Calculated properties

[r2SCAN] tetragonal BaTiO3 (P4mm, No. 99), tetragonal perovskite structure, in shear on (010) along [101], other stresses relaxed (remark: in r2SCAN the structure is unstable, or nearly so, even before it's strained): length of the most stretched Ti–O bond at 0% shear strain = 1.993 Å, length of the most stretched Ti–O bond at 1.4% shear strain = 2.225 Å